Simulation summary

crystal, space group, functional, bulk density of states at the Fermi energy [states/(eV atom)]
Al₃Ni₂, P3̄m1, r2SCAN, 0.245